DFT results

With PET-MAD-S 1.6 (machine-learned potential), we obtain for WRh2Al [P4/mmm] an enthalpy of formation of -0.60 eV atom⁻¹.
With HSE06, we obtain for germanium disulfide (GeS2) [P3121] (ε_biax = -0.75% in the (0001) plane) a strain component in the direction normal to (0001) of 0.208 %.
With r²SCAN, we obtain for lithium triniobate (LiNb3O8) [C2/c] a lowest zone-centre optic mode frequency (negative when imaginary) of 67.65 1/cm.
With LDA, we obtain for Hf2CuAl [Pmmm] a near-Fermi-level density of states (DOS, window half-width ≈ 0.2 eV) of 0.781 states/eV per atom and an average electron speed at the Fermi level of 3.893 10⁵ m/s.